Simulation summary

C8H8OSe2 in P-1 by PBEsol+D3(BJ) (remark: doubtful) => CBM effective mass 6.47 m₀
N-niobium(V) oxide in C2/m, (001) biaxial strain, ε = -2.4% by PBEsol (remark: doubtful: the cell isn't fully relaxed) => CBM effective mass 0.72 m₀ [experiment: Nb2O5 (α): electron mass = 4 m_e (oxygen-deficient, n-type, Seebeck effect)]